Computed values

compound  symmetry  functional  remark  result
hexagonal Zr4AlC2S  No. 187  r2SCAN meta-GGA  -  mean Bader basin volume V_Bader of Zr 13.6 Å³; mean Bader basin volume V_Bader of Al 26.4 Å³; mean Bader basin volume V_Bader of C 14.9 Å³; mean Bader basin volume V_Bader of S 21.0 Å³
monoclinic Mg4Pd2In5  No. 10  r2SCAN meta-GGA  -  unscreened Drude plasma energy 5.97 eV; smallest principal value of unscreened ħω_p 5.00 eV; energy of the lowest-lying plasmon 10.92 eV; localized surface plasmon resonance quality factor −ε_1/ε_2 at 633 nm 1.5; α_s (opaque sample) 18 %; T_vis of a 10 nm film 19 %
orthorhombic BiAsS3  No. 62  r2SCAN+rVV10  -  C11 25.3 GPa; C12 17.7 GPa; C13 20.0 GPa; C22 98.9 GPa; C23 20.6 GPa; C33 53.4 GPa
K6OS2  P21/c  r2SCAN+rVV10  -  energy above hull (E_hull) 61 meV atom⁻¹; cohesive energy E_c 2.81 eV atom⁻¹; crystallographic density D_x 1.97 g/cm3
hexagonal SmAuIn  No. 189  r2SCAN meta-GGA  -  bare plasma frequency ω_pl 3.27 eV; v_F,rms 4.85 ×10⁵ m/s; λ × ρ_0 23.1 ×10⁻¹⁶ Ω m²; minimum plasma frequency 2.08 eV; largest principal plasma frequency 4.84 eV; product of resistivity and electron mean free path along the most favourable axis 10.9 ×10⁻¹⁶ Ω m²
monoclinic rubidium ditungstate  No. 14  r2SCAN meta-GGA  -  C11 123 GPa; C12 28.1 GPa; C13 58.5 GPa; C22 54.1 GPa; C23 34.8 GPa; C33 152 GPa
rhombohedral SrBiFeTiO6  No. 146  r2SCAN+U  -  net spin moment 0.00 Bohr magnetons per atom
trigonal MgTaNbO6  No. 163  r2SCAN meta-GGA  -  principal EFG component V_zz at the O site 2.00 ×10²¹ V/m²; O-site field-gradient asymmetry parameter 0.44; absolute value of eQV_zz/h at the oxygen nucleus 1.24 MHz; O NQR frequency ν_NQR (highest line) 0.359 MHz
hexagonal ScNbB4  No. 191  r2SCAN meta-GGA  metallic, and in good metals electrons carry most of the heat  electronic part of the thermal conductivity at room temperature derived from the electrical resistivity via the W–F law 91 W/m-K; B/G 1.00; longitudinal sound velocity v_L 10.4 km/s; shear sound velocity 6.81 km/s; average sound velocity 7.46 km/s; Debye temperature (Θ_D) 1048 K; minimum lattice thermal conductivity 3.0 W/m-K
LiTlNiF6  P42nm  r2SCAN+U shifted to the HSE06 gap  -  n_o(589 nm) 1.61; refractive index n in the crystallographic c direction at λ = 589 nm 1.65
rhombohedral Mg4Ag3Au  No. 166  r2SCAN meta-GGA  -  E_form -0.32 eV atom⁻¹
La4Ir3  C2/m  r2SCAN meta-GGA  -  average QTAIM charge of La 1.29 e; average QTAIM charge of Ir -1.72 e
Ag5Sb3  Cmmm  r2SCAN meta-GGA  -  per-atom electron population of the occupied Ag(4d) states 9.9; E_F-referenced center of mass of the occupied Ag 4d partial DOS -5.00 eV; per-atom electron population of the occupied Sb(5s) states 1.9; E_F-referenced center of mass of the occupied Sb 5s partial DOS -9.24 eV; per-atom electron population of the occupied Sb(5p) states 3.6; E_F-referenced center of mass of the occupied Sb 5p partial DOS -3.45 eV
thiospinel magnesium thiochromite  -  r2SCAN meta-GGA  -  magnetization 0.53 T
Ir2Ga  C2/m  r2SCAN meta-GGA  -  reflectivity (450 nm) 54 %; reflectivity (550 nm) 61 %; reflectivity (633 nm) 61 %; reflectivity (650 nm) 61 %
Ca2Rh5Si4  Fmmm  r2SCAN meta-GGA  -  minimum Rh–Si interatomic distance 2.34 Å; minimum Ca–Si interatomic distance 3.22 Å
Tl2CuCl2F2  Cmce  r2SCAN+U+rVV10  -  minimum Cu–F interatomic distance 1.90 Å; minimum Cu–Cl interatomic distance 2.32 Å; minimum Tl–F interatomic distance 2.92 Å
MgMnO(PO4)  Cc  r2SCAN+U  -  dE_g/dP 31.2 meV/GPa; calculated dE_g/d ln V -3.61 eV; calculated direct-gap volume deformation potential a_V -3.65 eV; slope of ln(magnetic moment) vs. ln(volume) 0.19; bulk modulus B 116 GPa
triclinic Bi3NbO7  No. 2  r2SCAN meta-GGA  -  VB1–VB2 splitting 0.30 eV
rhombohedral Li4Pa3Se8  No. 166  r2SCAN+rVV10  -  magnitude of the spin contribution to the protactinium magnetic moment in the presence of SOC 0.87 Bohr magnetons
triclinic Mg4Au2Ga3  No. 2  r2SCAN meta-GGA  -  ρλ along the worst axis 18.8 ×10⁻¹⁶ Ω m²
HfZr3Zn2  P4/mmm  r2SCAN meta-GGA  -  total DOS at the Fermi energy calculated with SOC 0.81 per eV per atom; E_coh with spin-orbit coupling 4.48 eV atom⁻¹
Mn3FeTe6  R3  r2SCAN meta-GGA  -  calculated band gap including spin-orbit coupling 0.00 eV
MgV4AlC2  P-6m2  r2SCAN meta-GGA  -  electronic density of states at the Fermi level N(E_F) 0.60 per eV per atom
monoclinic C4H6NO5Rh  No. 14  r2SCAN+rVV10  -  principal EFG component V_zz at the N site 7.64 ×10²¹ V/m²; N-site field-gradient asymmetry parameter 0.79; absolute value of eQV_zz/h at the nitrogen nucleus 3.78 MHz; N NQR frequency ν_NQR (highest line) 3.58 MHz; principal EFG component V_zz at the Rh site 8.02 ×10²¹ V/m²; Rh-site field-gradient asymmetry parameter 0.45
rock-salt tin antimonide  -  r2SCAN+rVV10  -  unscreened Drude plasma energy 8.78 eV; energy of the lowest-lying plasmon 4.96 eV; interband threshold energy E_ib 0.61 eV; extent of the optically clear region above the plasmon energy 0.00 eV; localized surface plasmon resonance quality factor −ε_1/ε_2 at 633 nm 1.3; α_s (opaque sample) 16 %
orthorhombic Ca5Ga2Sb6  No. 55  r2SCAN+rVV10  -  electron effective mass along c 0.15 m_e; electron m* (∥ b) 0.32 m_e; electron effective mass along [100] 1.5 m_e
monoclinic Ni2FeTe2  No. 11  r2SCAN meta-GGA  -  ρλ along the worst axis 35.2 ×10⁻¹⁶ Ω m²; spin polarization of the current 44 %
orthorhombic Ba2Cu3P4  No. 72  r2SCAN meta-GGA  -  lightness in the CIE L*a*b* color space 69; color coordinate a* -3; CIELAB yellow-blue coordinate b* 0.00; colour coordinate C* (CIELAB) 3
tetragonal Pd6AlBi  No. 123  r2SCAN meta-GGA  metallic, and in good metals electrons carry most of the heat  B/G 2.99; longitudinal sound velocity v_L 4.50 km/s; shear sound velocity 2.16 km/s; average sound velocity 2.43 km/s; Debye temperature (Θ_D) 288 K; minimum lattice thermal conductivity 0.78 W/m-K
rhombohedral BaNiIr2  No. 166  r2SCAN meta-GGA  -  bare plasma frequency ω_pl 2.87 eV; v_F,rms 3.50 ×10⁵ m/s; λ × ρ_0 23.4 ×10⁻¹⁶ Ω m²; minimum plasma frequency 0.43 eV; largest principal plasma frequency 3.50 eV; product of resistivity and electron mean free path along the most favourable axis 15.7 ×10⁻¹⁶ Ω m²
Ca3Y2TaN6  C2/m  r2SCAN meta-GGA  -  minimum Ta–N interatomic distance 2.15 Å; minimum Y–N interatomic distance 2.38 Å; minimum Ca–N interatomic distance 2.44 Å